[HSE06 hybrid DFT] Fe₅V(PO₄)₆ (P1): calculated smallest valence-to-conduction band separation at the same k-point = 1.38 eV
[r2SCAN meta-GGA] BaPd₄Sn₂ (I4/mcm), Sn-119 Mossbauer data: Sn IS vs. CaSnO₃ or SnO₂ = 1.72 mm/s, quadrupole splitting (QS) at the Sn site = 0.79 mm/s, main component Vzz of the EFG tensor at Sn = -8.92 ×10²¹ V/m², asymmetry parameter of the electric field gradient at Sn = 0.63
[r2SCAN meta-GGA] Sc₅Pt₉Si₇ (P6̄): elastic stiffness C11 = 297 GPa, elastic stiffness C12 = 125 GPa, elastic stiffness C13 = 125 GPa, elastic stiffness C33 = 253 GPa, elastic stiffness C44 = 85.7 GPa
[r²SCAN+U] SrTiVO₅ (C2/c) (remark: elastically unstable): mass density = 4.26 g/cm3